* TaVRu2 (space group P4/mmm), (110) surface, 8.3 Å film: GGA-PBE (remark: doubtful: it includes the strain energy of another functional's geometry) surface energy σ 2.59 J/m^2
* alpha-quartz germanium dioxide: GGA-PBE theoretical direct band gap 3.291 eV; vs experimental value: band gap = 6.6 eV (hexagonal, quartz type)
* antimony, (0001) slab, ~15 Å thick, outermost Sb replaced by Bi: AM05 work function Φ 3.63 eV
* trigonal KTlTiF6 (space group P3m1): PET-MAD-S 1.6 (machine-learned potential) atomic volume 15.3 A^3/atom
* spinel ZnGa2O4 (space group Fd-3m): GGA-PBEsol E_f -1.89 eV atom⁻¹
* hexagonal SnSi3 (space group P-6m2): r²SCAN cell length a 4.024 angstrom, c lattice constant 13.37 angstrom
* (001)-oriented monoclinic W2MoSi6 surface (space group C2/m), d_slab = 13.4 Å: MACE-MPA-0 (machine-learned potential) surface energy σ 2.61 J/m^2
* monoclinic ZrTiSn2Se8 (space group P2/m), 2D sheet, 2-layer-thick film: LDA (VWN) average DOS within approximately ±0.2 eV of the Fermi level 0.259 states/eV per atom
* orthorhombic SnGe7 (space group Pmm2), neutral Sn-site vacancy (V_{Sn}), cell size N_atoms = 32: GFN1-xTB (tight binding) average DOS within approximately ±0.4 eV of the Fermi level 0.291 states/eV per atom
* (11-20)-oriented trigonal AuCuSnBi surface (space group P3m1), d_slab = 6.5 Å: DFT-LDA work function Φ 4.61 eV
* monoclinic Cd2HgZn2Se3S2 (space group Cm): PET-OMAD-S (machine-learned potential) incompressibility 59 GPa
* (11-20)-oriented hexagonal lanthanum monoiodide surface (space group P63/mmc), d_slab = 9.9 Å: GGA-PBEsol work function Φ 2.19 eV
* LaIrNiAs2 (space group P4/nmm): GGA-PBE lowest optical phonon frequency at Γ (imaginary shown as negative) 33.14 1/cm
* orthorhombic NbWMoReS8 (space group Pmm2): rev-vdW-DF2 E_f -0.93 eV atom⁻¹
* rhombohedral Ti2Pt2GeSi (space group R3m), P incorporated on the Si sublattice (P_{Si}), 1 out of 4: SevenNet-l3i5 (machine-learned potential) energy of substitution 0.22 eV
* cubic HfZr3N4 (space group Pm-3m): PET-OMat-S (machine-learned potential) incompressibility 243 GPa
* Fe3Co (space group Immm): GGA-PBEsol average DOS within approximately ±0.2 eV of the Fermi level 0.615 states/eV per atom, mean magnitude of the group velocity on the Fermi surface 3.920 10⁵ m/s, spin polarization P close to the Fermi level -4.71 %, largest single-site spin moment (m_max) 2.555 μ_B
* monoclinic GeSi2N4 (space group P21/m), neutral N-site vacancy (V_{N}) (site 1 of 4), vs. pure elements, 28 atoms/cell: GGA-PBEsol (remark: doubtful) formation enthalpy 3.59 eV
* (11-20)-oriented hexagonal BaAl2P2 surface (space group P63/mmc), d_slab = 4.0 Å: GGA-PBE ionization energy 3.18 eV
* orthorhombic PbSn3O8 (space group Cmmm), neutral Sn-site vacancy (V_{Sn}) (site 1 of 2), cell size N_atoms = 24: vdW-DF-cx total spin magnetic moment of the cell 4 μ_B, largest single-site spin moment (m_max) 0.656 μ_B
* rock-salt CdS (space group Fm-3m), P substituting for S, 1 in 16: LAK (remark: doubtful: it includes the strain energy of another functional's geometry) energy of substitution 2.92 eV
* Fe2P-type palladium silicide: PET-OMat-S (machine-learned potential) E_f -0.69 eV atom⁻¹; vs experimental value: formation enthalpy = -240 kJ/mol (298 K)
* monoclinic VSnSe4 (space group C2/m), 2D sheet, 1 monolayer: PBE+D3(BJ) average DOS within approximately ±0.2 eV of the Fermi level 0.513 states/eV per atom, largest single-site spin moment (m_max) 1.112 μ_B
* Nb2Mn (space group P-3m1): GGA-PBE cell length a 4.356 angstrom, c lattice constant 2.850 angstrom, density ρ 8.535 g/cm^3, nearest-neighbor distance averaged over all atoms 2.677 angstrom, smallest interatomic separation 2.677 angstrom
* (11-20)-oriented L11 PtCo surface (space group R-3m), d_slab = 4.1 Å: GGA-PBEsol net magnetic moment μ 1.21 Bohr magnetons per atom
* TiO, (11-20) film, about 8 Å thick: rVV10 average DOS within approximately ±0.2 eV of the Fermi level 0.765 states/eV per atom
* trigonal NaBiTeSe (space group P3m1), Pb incorporated on the Na sublattice (Pb_{Na}) (5-fold site), 1 out of 8: GGA-PBE (remark: doubtful) total spin magnetic moment of the cell 0.076 μ_B, largest single-site spin moment (m_max) 0.009 μ_B
* rhombohedral MoSiC2 (space group R3m): MS2 average DOS within approximately ±0.4 eV of the Fermi level 0.450 states/eV per atom
* Ge5S2Te3 (space group Cm), (010) surface, 4.0 Å film: GGA-PBEsol theoretical band-gap energy 1.35 eV
* orthorhombic Hf3ZrO8 (space group Amm2), Nb incorporated on the Hf sublattice (Nb_{Hf}) (site 1 of 2), 1 out of 6: GGA-PBE energy of substitution 3.36 eV
* clausthalite (lead selenide), (110) surface plane, d_slab = 4.4 Å: rSCAN ionization energy 5.06 eV
* Al5P2As3 (space group I-4m2), (100) surface, 4.0 Å film: DFT-LDA ionization energy 5.86 eV